Q: What does r2SCAN give for the neutral oxygen vacancy (VO) in Pb3BiRu4O14 (space group C2, monoclinic) (O-rich)?
A: The E_f is -1.0 eV.